Simulation summary

With LAK on r2SCAN geometries, we obtain for P63mc GaN containing 1.2×10²¹ cm⁻³ of O_N substitutional defects (2.78% of N sites) (periodic array of neutral dopants, at the undoped r2SCAN lattice, no spin-orbit coupling) (remark: not checked against measurements) a number of free electrons donated by each dopant atom of 1.
With HSE06-D3//r2SCAN+rVV10, we obtain for HF adsorbed on α-cristobalite SiO<sub>2</sub>(101) with 4.9 Si-H per nm² (coverage 0.61 per nm², intact) (remark: not checked against measurements) an E<sub>ad</sub> (negative values indicate attraction to the surface) of -0.28 eV.
With rev-vdW-DF2, we obtain for SiHF_ad → SiH_ad + F_ad on PtSi (011) (Si-terminated, axes b < a < c) a r(F···Si) of the scissile bond in the transition structure of 2.25 angstrom, a ν‡ (magnitude of the imaginary frequency, fixed slab) of 109 cm-1, a net Bader charge of the adsorbate at the transition state of 0.19 e and a zero-point energy contribution to the forward activation barrier of -0.04 eV.
Calculations on an interstitial W atom in tetragonal PbTiO<sub>3</sub> with G0W0@r2SCAN + r2SCAN relaxation energies (remark: a lower state may be missing; spin-orbit coupling matters here, and is left out; less sure for a partly filled d or f shell; an unsure finite-size correction; the host's gap is unsure; the guest may have taken a host atom's site; not converged with the cell's size; not checked against measurements) yield a (6+/5+) level relative to the valence band maximum of 2.16 eV.
With ωB97M-V/SMD//B3LYP-D4, we obtain for the second transition state in the aqueous cleavage of the Si-C bond of Si(OH)3-CH2SiH3 (a cluster model of SiC or SiCO) by HF (1 further explicit water, etchant at 1 mol/L, dissociative path; at this point: Si-F forms and 2 H transfers) a central Si atomic charge (IAO) of 1.87 e, an IAO atomic charge on the departing C atom of -0.89 e and a WBI of the forming Si–F bond of 0.09.
Calculations on a vacancy of Si in 3C-SiC (F-43m) (net spin 2 μB at charge 0 and 3 μB at charge -1, in a metastable form at charge 0) with hybrid DFT (HSE06) (remark: may be a broken-symmetry spin state; such energies were too low in their lab check) yield a vertical emission energy for recombination of a conduction band electron with the defect in charge state 0 of 0.67 eV, a vertical photoionization energy for electron emission from charge state -1 of 1.13 eV, a vertical optical emission energy, defect to valence band, charge -1 before capture of 1.10 eV and a vertical photoionisation energy for hole release from charge state 0 of 1.55 eV.
Calculations on the reaction Hf(hfac)4* → Hf vacancy + Hf(hfac)4(g) at a top Hf atom (originally bonded to 6 F) on amorphous HfF<sub>4</sub> model (1.39 nm² cell) with HSE06-D3(BJ)//r2SCAN+rVV10 (remark: not checked against measurements; a state may be metastable; crowded by its periodic images; one site of one small amorphous model) yield an etch product desorption energy of 1.31 eV.
Calculations on fluorinated rutile-type SnO<sub>2</sub>(110) bearing 4.7 terminal and 4.7 bridging F per nm², following O-to-F exchange of 0.8 O/nm² (2 F per O) (1.29 nm² cell) with r2SCAN+rVV10 (remark: a rebuilt layer, which a real surface needn't reach; from a provisional projection; sensitive to the slab's thickness) yield a mean F-Sn ICOHP for added F bonded to 1 Sn of -6.55 eV and a ⟨ICOBI⟩(F–Sn), added F, CN_Sn = 1 of 0.68.
Calculations on an isolated pair of neutral C and Nb atoms (lowest electronic state found, relative to the separate atoms) with scalar-relativistic PBE0 (remark: not checked against measurements) yield a potential energy of interaction with the atoms 0.9 Å apart of 59.35 eV, a potential energy of interaction with the atoms 1 Å apart of 32.47 eV, a potential energy of interaction with the atoms 1.1 Å apart of 16.10 eV, a potential energy of interaction with the atoms 1.2 Å apart of 6.450 eV, a potential energy of interaction with the atoms 1.3 Å apart of 0.788 eV and a potential energy of interaction with the atoms 1.4 Å apart of -2.456 eV.
With LC-ωPBE-D3(BJ)/SMD//B3LYP-D4 with no outer waters and a literature proton hydration energy, we obtain for the loss of H⁺ from the C<sub>6</sub>H<sub>6</sub>N<sub>3</sub>⁺ cation to give neutral C<sub>6</sub>H<sub>5</sub>N<sub>3</sub> in water (ligand, in any protonation state: benzotriazole) (remark: the same calculation in ωB97M-V/SMD missed its lab check; the method's mean absolute error on like measurements is 3.8 log units) an acid dissociation constant (pKa) at 25 °C of -0.3.
With PBE0-D3(BJ)//ωB97X-D3(BJ), we obtain for gas-phase negative ion formation via e⁻ + CFBr<sub>3</sub> → CFBr<sub>2</sub>⁻ + Br (remark: not checked against measurements) a 0 K thermochemical threshold energy of 0.25 eV.
With RPBE on r2SCAN geometries, we obtain for interstitial K in amorphous Ta<sub>2</sub>N (relaxed from the largest voids, mean over sites) (remark: the same calculation in r2SCAN missed its lab check; a learned potential made the glass; single hops understate the barrier to diffusion) an activation energy of the lowest-barrier elementary jump of 2.65 eV and a solution energy at the transition state of the lowest-barrier hop (bulk K reference) of 6.11 eV.
With ωB97M(2)//PBE0-D3(BJ), we obtain for the gas-phase reaction Si(NMe2)3(OSiH3) → Si(NMe2)2(OSiH3) + NMe2 (remark: not checked against measurements) a bond dissociation enthalpy at 298 K of 426.4 kJ/mol.
Calculations on tetrakis(ethylmethylamido)hafnium adsorbed on a full inhibitor layer of 3-hexyne (bound by hexyne → C6H9* + ½ H2; 3.2 per nm²), less one molecule per cell, on Ru(0001) (clean surface) (1.57 nm² cell) with r2SCAN+rVV10 yield a closest H···H contact between the adsorbed molecule and the inhibitor layer of 2.23 angstrom, a z-position of the precursor Hf relative to the top heavy atom of the undisturbed layer of 3.7 angstrom and a sum of the Bader net atomic charges over the adsorbed molecule of 0.00 e.
Calculations on the reactant complex of the gas-phase ligand exchange Si(CH3)3(N(CH3)2) + AlCl3 → SiCl(CH3)2(N(CH3)2) + Al(CH3)Cl2 (singlet) with ωB97X-D3(BJ) yield a ΔS with respect to the free reactants at 298 K and 1 bar of -201.5 J/(mol K), a length of the additional N-Al bond between the two reactants of 1.98 angstrom, a MBO(N–Al) for the additional bond between reactants 1 and 2 of 0.63 and a sum of Hirshfeld atomic charges Σq over the fragment from reactant 1 of 0.33 e.
With hybrid DFT (HSE06), we obtain for near-interfacial V_O defect containing 2 added F atoms, a-HfO<sub>2</sub> on a-InGaZn<sub>4</sub>O<sub>7</sub> (0.9 Å into the amorphous InGaZn4O7 from interface 2) (remark: one site in one model) a total spin magnetisation in charge state 0 of 0.00 Bohr magnetons.
Calculations on an In atom (bonded to 6 O; 3.28 Å from the defect) at interstitial H (charge +1; as a hydroxyl; nearest metals In at 2.4 Å, In at 2.7 Å, In at 2.8 Å, In at 2.9 Å and In at 3.3 Å) in amorphous ternary oxide containing indium and zinc in a mole ratio of 2 to 1 with HSE06 on r2SCAN geometries (remark: such values missed their lab check, which had only other elements; a learned potential made the glass; the sign means little, as η is near 1) yield a nuclear quadrupole interaction constant C_Q(¹¹⁵In) of -180 MHz.
With PBEsol ΔSCF on r2SCAN geometries, we obtain for a P substitutional on O in monoclinic HfO<sub>2</sub> (P2<sub>1</sub>/c, #14) (charge +1, on the O site with 3 Hf at 2.04 to 2.14 Å, atom: O with 1 P at 1.78 Å and 3 Hf at 2.11 to 2.23 Å, 1.8 Å from the defect) (remark: such values missed their lab check) an O 1s XPS chemical shift vs. the equivalent site in the defect-free crystal of 1.52 eV and an O 1s XPS chemical shift vs. the mean of all oxygen sites in the defect-free crystal of 1.28 eV.
Calculations on an In atom (with a share of the trapped electrons; neighbours O at 2.09, 2.13, 2.22 and 2.23 Å; nearest metal In at 2.72 Å; 3.64 Å from the defect) at interstitial H (charge -1; as a hydroxyl; nearest metals Ga at 2.4 Å, Zn at 2.6 Å, In at 2.8 Å, Zn at 3.3 Å and Zn at 3.4 Å) in low-density non-crystalline InGaZnO<sub>4</sub> (mass density 4.75 g/cm³) with HSE06 on r2SCAN geometries (remark: such values missed their lab check, which had only other elements; a learned potential made the glass; metals trap two of the electrons, and in HSE06 such forms are almost never as stable as charge +1; includes a lasting rearrangement of the glass; the sign means little, as η is near 1) yield a nuclear quadrupole interaction constant C_Q(¹¹⁵In) of -278 MHz and an EFG tensor asymmetry of 0.98.
With DFT (PBEsol), we obtain for intermetallic LaPt (Cmcm, #63) (remark: not checked against measurements) an areal ballistic conductance for transport normal to the (001) plane of 0.810 ×10¹⁵ S/m², an areal ballistic conductance for transport normal to the (100) plane of 0.634 ×10¹⁵ S/m², an areal ballistic conductance for transport normal to the (010) plane of 0.548 ×10¹⁵ S/m², an areal ballistic conductance for transport normal to the (110) plane of 0.642 ×10¹⁵ S/m², an areal ballistic conductance for transport normal to the (101) plane of 0.751 ×10¹⁵ S/m² and an areal ballistic conductance for transport normal to the (011) plane of 0.773 ×10¹⁵ S/m².
Calculations on P21/c HfO<sub>2</sub> with 6.25% of the cations replaced by In, charge-balanced by O vacancies at 1.56% site concentration (clamped to the polar phase's (001) plane at -2% biaxial strain, in its own lowest orientation, one quasi-random Hf30In2O63 cell) with r2SCAN+rVV10 yield a mean Z* of In of 3.50 e, a mean Z* of Hf of 5.12 e and a mean Z* of O of -2.55 e.
With PBEsol on rescaled r2SCAN geometries, we obtain for O at a vacancy trap on the Al sublattice of intermetallic ScAl (Pm-3m, #221) (O next to 1 Al and 4 Sc) (remark: not checked against measurements) a ZPE-uncorrected E<sub>bind</sub>(O_i–vacancy) with attraction taken as positive of 0.58 eV and an O–vacancy binding energy (relative to interstitial O, positive for attraction, with r2SCAN ZPE correction) of 0.58 eV.
With DFT (PBEsol), we obtain for polar orthorhombic (Pca21) ZrO<sub>2</sub> with Mg on 6.25% of the cation sites and compensating vacancies on 3.12% of the O sites (stress-free, one quasi-random Zr30Mg2O62 cell, lowest unconstrained path found for polarization reversal in 32 formula units) (remark: not checked against measurements) an energy barrier for polarization reversal of 9.7 meV per formula unit.
With PBE0-D3(BJ)//ωB97X-D3(BJ), we obtain for gaseous RuCl (name: ruthenium monochloride) (remark: not checked against measurements; includes a large, rough spin-orbit shift; not a one-electron transition, so may not be a spectrum's first strong band) a VEA of 1.27 eV and a vertical detachment energy (VDE) of the anion of 1.41 eV.
Calculations on an isolated slab with 6 metal-atom layers built from bulk ferroelectric Pca21 HfO<sub>2</sub> in the (001) orientation (polar axis c, 1×2 cell, with 2 × (OH⁻ added on the positive face and H⁺ added on the negative face), doped with 2 Dy for Hf and 1 O vacancy per 52 Å² cell, dopants in the outermost cation layer at the polarization's negative face) with r2SCAN on r2SCAN+rVV10 geometries (remark: not checked against measurements) yield a solution energy (taking up bixbyite Dy2O3 and giving off monoclinic HfO2) of -0.454 eV per Dy.
Calculations on the reaction CCHCHC* + O* → CCHCC* + OH* on the W(110) surface with harmonic transition-state theory on optB88-vdW//rev-vdW-DF2 (remark: the same calculation in rev-vdW-DF2 missed its lab check on barriers) yield a lg(k<sub>f</sub>/s⁻¹) at 200 °C, site-normalised, unit coverages of -11.1, a lg(k<sub>f</sub>/s⁻¹) at 300 °C, site-normalised, unit coverages of -6.8, a lg(k<sub>f</sub>/s⁻¹) at 400 °C, site-normalised, unit coverages of -3.8 and a log10 of the reverse rate constant in s⁻¹ at 300 °C, per site at unit coverages of 4.3.
With r2SCAN + T-matrix and Boltzmann transport, we obtain for a Fe substitutional on Ga in wurtzite GaN (charge +1, 4 unpaired electrons, no free-carrier scattering, 1e20 defects/cm³) (remark: this method missed its lab check on dopants that give free carriers; the defect's scattering is probably a little low; leaves out scattering by the defect's spin or reorientation; sensitive to a small gap between the defect's levels) a lattice thermal conductivity perpendicular to the c axis at 300 K of 135 W/m·K and a lattice thermal conductivity along the c axis at 300 K of 134 W/m·K.
Calculations on the ligand redistribution PtCl₂(CO)₂(g) + Zn(C₂H₅)₂(g) → Pt(C₂H₅)Cl(CO)₂(g) + Zn(C₂H₅)Cl(g) with PBE0-D3(BJ)//ωB97X-D3(BJ) (remark: not checked against measurements) yield a Δ<sub>r</sub>H(298 K) of -108.9 kJ/mol.
With r2SCAN+rVV10, we obtain for (111)-oriented bixbyite In<sub>2</sub>O<sub>3</sub> with 6.8 oxygen atoms per nm² of its clean surface exchanged for chlorine at 2 Cl per O (1.78 nm² cell) (remark: a rebuilt layer, which a real surface needn't reach) a ⟨q<sub>Bader</sub>⟩ before modification, surface In sites taking up 3 added Cl of 1.92 e, a mean atoms-in-molecules (AIM) Bader charge after the modification for surface In having 3 added Cl in its coordination shell of 1.86 e, a d<sub>bb</sub>(In–O), mean over intact back bonds, before modification, surface In bonded to 3 added Cl of 2.219 angstrom and an average length of the unbroken In–O back bonds after surface modification, for surface In atoms with 3 added Cl attached of 2.150 angstrom.
With harmonic transition-state theory on optB88-vdW//rev-vdW-DF2, we obtain for the reaction Ta(N(CH3)2)* + H* → Ta* + HN(CH3)2* on N-terminated ε-TaN(10-11) (remark: the same calculation in rev-vdW-DF2 missed its lab check on barriers; the saddle is only one stage's, and another may be higher; DFT didn't follow the whole path) a lg(k<sub>f</sub>/s⁻¹) at 200 °C, site-normalised, unit coverages of -14.0, a lg(k<sub>f</sub>/s⁻¹) at 300 °C, site-normalised, unit coverages of -9.5, a lg(k<sub>f</sub>/s⁻¹) at 400 °C, site-normalised, unit coverages of -6.3 and a log10 of the reverse rate constant in s⁻¹ at 300 °C, per site at unit coverages of 3.4.
Calculations on the reaction Hf(HCOO)* + F* + HCOOH(g) → Hf(HCOO)2* + HF(g) at a top Hf atom (originally bonded to already come out onto the surface, 6.3 Å from its site, and has 6 F) on HfO<sub>2</sub>(-111) (monoclinic, fluorinated surface, 18.3 F/nm²) (in a rebuilt form of the surface, 1.31 nm² cell) with HSE06-D3(BJ)//r2SCAN+rVV10 (remark: not checked against measurements; the surface has many rebuilt forms, and lower ones may exist; the surface is metastable, as it has a lower form) yield a reaction energy of the ligand's uptake of -0.64 eV.
Calculations on the reaction Ti(N(CH3)2)2(Cp)* → Ti(N(CH3)2)2* + (Cp)* on N/Ti-terminated TiN(100) with rev-vdW-DF2 (remark: this method puts whole depositions too far uphill) yield a ΔE of reaction with adsorbates at infinite separation of 0.92 eV.